First-principles data

PBEsol ΔSCF on r²SCAN+rVV10 geometries predicts that a surface Si atom (bonded to 3 Si, and to Cl of the adsorbate; 0.3 Å below the adsorbate-free surface's top heavy atom; one of 2 alike) beside reacted Cl2 (split into 2 × Cl (on Si)) on bare Si(100), with buckled dimers (p(2×2)) (coverage 0.85 per nm²) (remark: other products may be lower) has a Si 2p3/2 binding energy (referenced to the vacuum level of the adsorbate-free surface, calibrated to one measured line) of 105.05 eV and a ΔBE(Si 2p3/2) vs. the substrate peak of 0.71 eV.
HSE06 ΔSCF on r²SCAN+rVV10 geometries predicts that a surface Si atom (bonded to 3 O, and to C of the adsorbate; 1.4 Å below the adsorbate-free surface's top heavy atom) beside reacted GaMe3 (split into C2H6Ga (on O) and CH3 (on Si)) on dehydrated a-SiO₂ surface carrying free OH groups (1.4 per nm²) alongside strained, exposed Si atoms (at a coverage of 0.69/nm²) (remark: its lab check passed, but had no case like this; one small patch, and a learned potential made the glass; the surface is metastable, as it has a lower form; other products may be lower) has a Si 2p3/2 binding energy (referenced to the vacuum level of the adsorbate-free surface, calibrated to one measured line) of 108.33 eV and a ΔBE(Si 2p3/2) vs. the substrate peak of -0.52 eV.
RPBE ΔSCF on r²SCAN+rVV10 geometries predicts that a surface Si atom (bonded to 3 Co and 2 Si, and to O of the adsorbate; level with the adsorbate-free surface's top heavy atom) beside reacted EtCOOH (split into C3H5O (on Co and Si) and OH (on Si)) on bare CoSi2(111), ending in a Si-Co-Si trilayer (coverage 0.91 per nm²) (remark: its lab check passed, but had no case like this; other products may be lower) has a BE(Si 2p3/2) relative to the Fermi edge with single-line experimental calibration of 99.75 eV and a ΔBE(Si 2p3/2) vs. the substrate peak of 0.25 eV.
r²SCAN ΔSCF on r²SCAN+rVV10 geometries gives a surface Si atom (bonded to 4 Ni and Si, and to N of the adsorbate; level with the adsorbate-free surface's top heavy atom) beside intact adsorbed HNMe2 on clean NiSi(010) slab (Miller indices referred to the Pnma cell with b shortest) (at a coverage of 0.89/nm²) (remark: its lab check passed, but had no case like this; the thin slab distorts; the surface is metastable, as it has a lower form) a BE(Si 2p3/2) relative to the Fermi edge with single-line experimental calibration of 99.81 eV, a ΔBE(Si 2p3/2) vs. the substrate peak of 0.25 eV, an initial-state contribution to the Si 2p3/2 core-level shift relative to the substrate peak of 0.15 eV and a final-state contribution to the Si 2p3/2 core-level shift relative to the substrate peak of 0.10 eV.
r²SCAN ΔSCF on r²SCAN+rVV10 geometries predicts that a surface Si atom (bonded to 4 N; 2.6 Å below the surface's top heavy atom; one of 12 alike) of amorphous Si₃N₄ bearing 4.3 NH₂ groups and 4.3 NH groups per square nanometer (remark: its lab check passed, but had no case like this; one small patch, and a learned potential made the glass; the surface is metastable, as it has a lower form) has a Si 2p3/2 ionization potential (IP, relative to vacuum, aligned to one experimental line) of 105.38 eV, a ΔBE(Si 2p3/2) vs. the substrate peak of 0.15 eV, an initial-state contribution to the Si 2p3/2 core-level shift relative to the substrate peak of 0.05 eV and a final-state contribution to the Si 2p3/2 core-level shift relative to the substrate peak of 0.10 eV.
PBEsol ΔSCF on r²SCAN+rVV10 geometries predicts that a surface Si atom (bonded to H, Si and 4 Ti; level with the adsorbate-free surface's top heavy atom) beside reacted HBr (split into Br (on Ti) and H (on Si and Ti)) on clean (001)-oriented C54 TiSi₂ surface (at a coverage of 0.64/nm²) (remark: its lab check passed, but had no case like this; the thin slab distorts; the surface is metastable, as it has a lower form; other products may be lower) has a BE(Si 2p3/2) relative to the Fermi edge with single-line experimental calibration of 99.64 eV and a ΔBE(Si 2p3/2) vs. the substrate peak of 0.49 eV.
HSE06 ΔSCF on r²SCAN+rVV10 geometries gives a Si atom (in C3H9Si; bonded to 3 C, and to O of the surface) of reacted SiMe3(NHSiMe3) (split into C3H9Si (on O) and C3H10NSi (on Zr)) on bare (1̄11) surface of monoclinic ZrO₂ (at a coverage of 0.75/nm²) (remark: its lab check passed, but had no case like this; other products may be lower) a Si 2p3/2 binding energy (referenced to the vacuum level of the adsorbate-free surface, calibrated to one measured line) of 105.89 eV.